Simulation summary

compound; space group; method; N(E) within ~0.2 eV of EF [states/eV per atom]
AgCu2GaTe4; I-42m; N12; 0.626